Computed values

Calculations on Ge on N's site in wurtzite GaN [P63mc] (net spin 0 μB at charge +5 and 1 μB at charge +4, in a metastable form at charge +5) with DFT (r2SCAN) (remark: it has rearranged away from the named sites; the same atoms are lower as another defect; one charge is never the lowest (negative U); an unsure charge correction; one charge would lose its carrier to a band) yield a mass-weighted atomic displacement between the relaxed +5 and +4 charge states of 2.33 amu^½ Å and a largest atomic displacement between the +5 and +4 charge states of 0.16 angstrom.
With DD-r2SCAN, we obtain for the complex formed by substitutional antimony and substitutional gold in silicon (net spin 1 μB at charge +1 and 2 μB at charge 0) (remark: the spin is unsure) a mass-weighted atomic displacement between the relaxed +1 and 0 charge states of 1.77 amu^½ Å and a largest atomic displacement between the +1 and 0 charge states of 0.11 angstrom.
With DD-r2SCAN, we obtain for a copper-on-hafnium substitution in baddeleyite-type hafnium oxide (net spin 1 μB at charge 0 and 2 μB at charge -1, in a metastable form at charge -1) (remark: the same atoms are lower as another defect) a mass-weighted atomic displacement between the relaxed 0 and -1 charge states of 2.28 amu^½ Å and a largest atomic displacement between the 0 and -1 charge states of 0.16 angstrom.
Calculations on interstitial Fe in beta-Si3N4 [P63/m] (net spin 4 μB at charge +2 and 3 μB at charge +1) with hybrid DFT (HSE06) yield a mass-weighted atomic displacement between the relaxed +2 and +1 charge states of 0.79 amu^½ Å and a largest atomic displacement between the +2 and +1 charge states of 0.06 angstrom.
Calculations on a platinum interstitial defect in low quartz (silica) (net spin 1 μB at charge -1 and 0 μB at charge -2, in a metastable form at charge -2) with HISS (remark: one charge is never the lowest (negative U)) yield a mass-weighted atomic displacement between the relaxed -1 and -2 charge states of 6.38 amu^½ Å and a largest atomic displacement between the -1 and -2 charge states of 0.35 angstrom.
Calculations on a mercury-on-silicon substitution in 4H-silicon carbide (on the hexagonal site of Si, net spin 1 μB at charge -1 and 0 μB at charge -2) with DFT (r2SCAN) yield a mass-weighted atomic displacement between the relaxed -1 and -2 charge states of 0.83 amu^½ Å and a largest atomic displacement between the -1 and -2 charge states of 0.04 angstrom.
With DFT (r2SCAN), we obtain for Au on In's site in zinc-blende InP [F-43m] (net spin 1 μB at charge -1 and 0 μB at charge -2) a mass-weighted atomic displacement between the relaxed -1 and -2 charge states of 2.45 amu^½ Å and a largest atomic displacement between the -1 and -2 charge states of 0.07 angstrom.